Simulation summary

DFT-r2SCAN run on (10-11) C14 Mn2Ti surface, terminated by half a layer of Mn over TiMn finished: direction-averaged surface stress (tensile positive) = -0.1 N/m
DFT-r2SCAN run on PtZn2Ga (space group P63/mmc), (10-12) surface, ending in PtZn over Zn2Ga2 finished: direction-averaged surface stress (tensile positive) = 1.9 N/m
DFT-r2SCAN run on (1 0 1) tetragonal NiCa2O4 surface (space group I4/mmm), terminated by half a layer of NiO over O finished: direction-averaged surface stress (tensile positive) = 0.3 N/m
r²SCAN+rVV10 run on (1 0 1) monoclinic Rb2C6O4Br2·2H2O surface (space group P2_1/c), terminated by Rb (out of RbC2O2H) over Br, half a layer of H, O, C, C2O2H (out of RbC2O2H), RbC2O2H, C, O, Br, 2 H, Br, O, C, RbC2O2H and RbC2O2H finished: direction-averaged surface stress (tensile positive) = 0.2 N/m
DFT-r2SCAN run on (0 1 0) orthorhombic Rh2Nb surface (space group Cmmm), terminated by Rh over Nb finished: direction-averaged surface stress (tensile positive) = 3.7 N/m
r²SCAN+rVV10 run on (1 0 0) zinc-blende indium monoarsenide surface (space group F-43m), terminated by half a layer of In over As finished: direction-averaged surface stress (tensile positive) = 0.4 N/m
DFT-r2SCAN run on (0 0 1) tetragonal Cu2AgPSe4 surface (space group I-42m), terminated by half a layer of Cu over 2 Se finished: direction-averaged surface stress (tensile positive) = 0.2 N/m
r²SCAN+rVV10 run on (0 0 1) monoclinic C14H16Ag2F6N6O8S2 surface (space group C2/m), terminated by O over 2 H finished: direction-averaged surface stress (tensile positive) = 0.2 N/m
DFT-r2SCAN run on (0 0 1) tetragonal CoLuC surface (space group P4_2/mmc), terminated by half a layer of Lu over CoC finished: direction-averaged surface stress (tensile positive) = 0.5 N/m
DFT-r2SCAN run on Rh2TeO6 (space group P42/mnm), (110) surface, ending in 3 O over Rh4Te2O6 finished: direction-averaged surface stress (tensile positive) = 0.3 N/m
DFT-r2SCAN run on (1 1 1) orthorhombic Al3Ni2La surface (space group Cmcm), terminated by NiAl2 over Al finished: direction-averaged surface stress (tensile positive) = 1.6 N/m
DFT-r2SCAN run on (1 0 0) fcc calcium metal surface (space group Fm-3m), terminated by Ca over Ca finished: direction-averaged surface stress (tensile positive) = 0.3 N/m
DFT-r2SCAN run on monoclinic KNdW2O8 (potassium neodymium double tungstate) (space group C2/m), (1 1 0) surface plane, terminated by O over O and KNdO2 (remark: 4f levels left out) finished: direction-averaged surface stress (tensile positive) = 1.0 N/m
DFT-r2SCAN run on (1 0 1) tetragonal Rh2BaGe2 surface (space group I4/mmm), terminated by Ge over Rh finished: direction-averaged surface stress (tensile positive) = 0.6 N/m
r²SCAN+rVV10 run on (0001) hexagonal AgBaSb surface (space group P6_3/mmc), terminated by half a layer of Ba over AgSb (remark: The ionisation energy lies outside the usual range, so it may be wrong) finished: direction-averaged surface stress (tensile positive) = 0.1 N/m
DFT-r2SCAN run on (2 0 -1) monoclinic Ti7P4 surface (space group C2/m), terminated by half a layer of Ti over P finished: direction-averaged surface stress (tensile positive) = 0.4 N/m
DFT-r2SCAN run on (1 3 0) orthorhombic GaV3N surface (space group Cmcm), terminated by Ga over 3 V finished: direction-averaged surface stress (tensile positive) = 1.8 N/m
DFT-r2SCAN run on Sm2Ta2O7Cl2 (space group C2/m), (001) surface, ending in O over SmO2 (remark: 4f levels left out) finished: direction-averaged surface stress (tensile positive) = 1.1 N/m
DFT-r2SCAN run on HoGa2 (space group P6/mmm), (10-10) surface, ending in Ga over Ho finished: direction-averaged surface stress (tensile positive) = 3.1 N/m
r²SCAN+rVV10 run on (1 0 1) orthorhombic HfBaTe3 surface (space group Pnma), terminated by half a layer of Te over Ba finished: direction-averaged surface stress (tensile positive) = 0.4 N/m
DFT-r2SCAN run on (10-14) hexagonal WFeN2 surface (space group P6_3/mmc), terminated by N over N and Fe2W2 finished: direction-averaged surface stress (tensile positive) = 0.9 N/m
DFT-r2SCAN run on (10-10) hexagonal Gd2CBr surface (space group P6_3/mmc), terminated by Br (out of Gd2Br) over 2 Gd (out of Gd2Br) and 2 C finished: direction-averaged surface stress (tensile positive) = 0.6 N/m
DFT-r2SCAN run on MgAlSi (space group Pnma), (100) surface, ending in Mg over Al finished: direction-averaged surface stress (tensile positive) = 1.5 N/m
DFT-r2SCAN run on orthorhombic Sr2PbO4 (strontium orthoplumbate) (space group Pbam), (0 1 0) surface plane, terminated by O over Sr finished: direction-averaged surface stress (tensile positive) = -0.1 N/m
DFT-r2SCAN run on (1 1 4) tetragonal LaBa3B24 surface (space group P4/mmm), terminated by 12 B over Ba3La finished: direction-averaged surface stress (tensile positive) = 0.5 N/m
DFT-r2SCAN run on (0 1 0) monoclinic Zn2CdS3 surface (space group Cc), terminated by CdZnS over S finished: direction-averaged surface stress (tensile positive) = 0.1 N/m
DFT-r2SCAN run on (1 0 1) tetragonal Heusler SnFeRh2 surface, terminated by half a layer of Fe over Rh finished: direction-averaged surface stress (tensile positive) = 0.7 N/m
DFT-r2SCAN run on Mo3Al2C (space group P4132), (110) surface, ending in 2 Mo over 2 Al finished: direction-averaged surface stress (tensile positive) = 1.2 N/m
DFT-r2SCAN run on Ni3Pd2 (space group R-3m), (01-12) surface, ending in Pd over Ni finished: direction-averaged surface stress (tensile positive) = 1.4 N/m
DFT-r2SCAN run on (0 1 0) monoclinic NbTiO4 surface (space group Cm), terminated by O over 2 O finished: direction-averaged surface stress (tensile positive) = 0.8 N/m
DFT-r2SCAN run on (2 1 0) pyrite-type GeN2 surface, terminated by half a layer of N over half a layer of Ge, half a layer of N and N finished: direction-averaged surface stress (tensile positive) = -1.3 N/m
r²SCAN+rVV10 run on HgCd2SeS2 (space group Cmc21), (110) surface, ending in HgCdSeS over Cd2S2 finished: direction-averaged surface stress (tensile positive) = 0.3 N/m